DFT results

* rhombohedral CaAgSCl in R-3m, No. 166: rVV10 lowest zone-center optical phonon frequency (negative if imaginary) 54.00 cm^-1
* hexagonal ordered Ba0.5Ca0.5As in P-6m2, No. 187, +1% strain applied along the [1-100] axis: HSE06 lowest zone-center optical phonon frequency (negative if imaginary) 97.85 cm^-1
* PbZrF6 in Fm-3m: LDA lowest zone-center optical phonon frequency (negative if imaginary) -25.71 cm^-1
* tetragonal ordered Mg0.5Zn0.5S in P-4m2, No. 115, (001) biaxial strain, ε = +2%: PBEsol lowest zone-center optical phonon frequency (negative if imaginary) 103.7 cm^-1, mean electronic dielectric constant ε∞ 5.061, orientationally averaged refractive index in the long-wavelength limit 2.250, birefringence (ne − no) -0.054
* cubic ordered Sc0.75In0.25N in Pm-3m, No. 221, under 3 GPa pressure: r²SCAN lowest zone-center optical phonon frequency (negative if imaginary) 167.5 cm^-1, κl,avg (300 K) 23.17 W m-1 K-1, Tr(κL)/3 at room temperature with zero isotopic mass variance 23.20 W m-1 K-1
* orthorhombic HfRhPdAg in Pmmm, No. 47: PET-MAD-S 1.6 (machine-learned potential) lowest zone-center optical phonon frequency (negative if imaginary) 95.93 cm^-1
* L21 MnCo2Al, (111) biaxial strain, ε = +2.4%: r²SCAN lowest zone-center optical phonon frequency (negative if imaginary) 217.8 cm^-1
* MgZr3P in Pm-3m: r²SCAN lowest zone-center optical phonon frequency (negative if imaginary) 60.68 cm^-1
* rhombohedral Cs3K2AuSb2 in R-3m, No. 166: PET-MAD-S 1.6+D3(BJ) (machine-learned potential) lowest zone-center optical phonon frequency (negative if imaginary) 39.03 cm^-1
* orthorhombic LaEuPd6Au4 in Immm, No. 71: MACE-MPA-0 (machine-learned potential) lowest zone-center optical phonon frequency (negative if imaginary) -32.89 cm^-1
* trigonal Ge2PtS2Te in P3m1, No. 156: PET-OMAD-S (machine-learned potential) lowest zone-center optical phonon frequency (negative if imaginary) 38.00 cm^-1
* L12 NbRu3 in Pm-3m, No. 221, +2% strain applied along the [001] axis: PET-OMAD-S (machine-learned potential) lowest zone-center optical phonon frequency (negative if imaginary) 142.4 cm^-1
* Ca3ZnN2O in P4/mmm: PBEsol lowest zone-center optical phonon frequency (negative if imaginary) 128.8 cm^-1
* rhombohedral Sr2AuZn in R3m, No. 160: r²SCAN lowest zone-center optical phonon frequency (negative if imaginary) 68.40 cm^-1
* CoMoN2 in P63mc: r²SCAN (remark: doubtful) lowest zone-center optical phonon frequency (negative if imaginary) 40.46 cm^-1
* orthorhombic YScO3 in Imma, No. 74: PBEsol lowest zone-center optical phonon frequency (negative if imaginary) -105.7 cm^-1
* tetragonal ordered Sc0.875In0.125N in I4/mmm, No. 139: SevenNet-l3i5+D3(BJ) (machine-learned potential) lowest zone-center optical phonon frequency (negative if imaginary) 134.4 cm^-1
* ScSbO4 in I41/a: PBEsol lowest zone-center optical phonon frequency (negative if imaginary) -103.6 cm^-1, mean electronic dielectric constant ε∞ 5.281, orientationally averaged refractive index in the long-wavelength limit 2.298, birefringence (ne − no) -0.088
* hexagonal RuWP2 in P6_3/mmc, No. 194: PBEsol lowest zone-center optical phonon frequency (negative if imaginary) 96.90 cm^-1
* AlCl3 in R-3, at 1.5 GPa: LDA lowest zone-center optical phonon frequency (negative if imaginary) 128.1 cm^-1
* cubic Cu4SnBi in F-43m, No. 216: PET-MAD-S 1.6 (machine-learned potential) lowest zone-center optical phonon frequency (negative if imaginary) 60.84 cm^-1
* rhombohedral ordered Ga0.5In0.5Bi in R3m, No. 160: SevenNet-l3i5 (machine-learned potential) lowest zone-center optical phonon frequency (negative if imaginary) 25.27 cm^-1
* L21 Co2FeAl, +1.5% strain applied along the [111] axis: PBEsol lowest zone-center optical phonon frequency (negative if imaginary) 234.8 cm^-1
* orthorhombic Ba2GeO4 in Fddd, No. 70, in the unit cell of Ba2SiO4: r²SCAN lowest zone-center optical phonon frequency (negative if imaginary) 27.31 cm^-1, mean electronic dielectric constant ε∞ 3.311, orientationally averaged refractive index in the long-wavelength limit 1.820 [observed: unstrained Ba2GeO4 (orthorhombic, Pnma): refractive index 1.87 (at 589 nm, greatest principal value)]